DFT results

crystal, symmetry, theory, strongest infrared line [cm-1], strongest infrared line's intensity [km/mol], total infrared intensity [km/mol], highest polar longitudinal frequency [cm-1]
zinc metatitanate (ZnTiO3), "Cmc2_1, No. 36", DFT-r2SCAN, 212, 1737, 6692, 812